Simulation summary

RPBE on rescaled rev-vdW-DF2 geometries run on substitutional N on one Si site 2.5 Å below the Si-terminated (112) surface of tetragonal MoSi2 (remark: the same calculation in rev-vdW-DF2 missed its lab check on pure metals; metastable, as a structure with a displaced host atom lies lower) finished: N-on-Si defect formation energy E_f (chemical potentials: gas-phase NH3 − 3/2 H2 for N, elemental solid for Si) = 3.17 eV, segregation energy relative to the equivalent site 4.4 Å below the surface (negative if this site is favored) = -1.17 eV